First-principles data

Q: What does HSE06 give for Hf on Si's site next to interstitial H in alpha-quartz SiO2 in P3221 (charge 0, spin 1/2, about C1 symmetry, nucleus: O with 1 Si at 1.60 Å and 1 Hf at 1.93 Å, 2.43 Å from the atom with the most spin) (remark: this charge is never the stable one)?
A: The net p spin on the atom (in its PAW sphere) is 0.032 electrons.

Task: estimate the HSE06 result for Y_Si in β-N4Si3 (charge 0, spin 1/2, about Cs symmetry, nucleus: N with 2 Si at 1.73 Å and 1 Y at 2.17 Å, with the most spin).
Answer: net p spin on the atom (in its PAW sphere) 0.457 electrons

Q: What does HSE06 give for the N_O–F_i complex in monoclinic HfO2 (charge -1, spin 1/2, on the O site with 3 Hf at a mean 2.08 Å, about C1 symmetry, nucleus: O with 3 Hf at 2.04 to 2.09 Å, 2.44 Å from the atom with the most spin) (remark: this charge is never the stable one)?
A: The net p spin on the atom (in its PAW sphere) is 0.057 electrons.

Q: What does HSE06 give for N on O's site next to a vacancy of Al in alpha-Al2O3 in R-3c (charge -1, spin 1/2, about C1 symmetry, nucleus: O with 4 Al at 1.84 to 1.94 Å, 2.42 Å from the atom with the most spin)?
A: The net p spin on the atom (in its PAW sphere) is 0.020 electrons.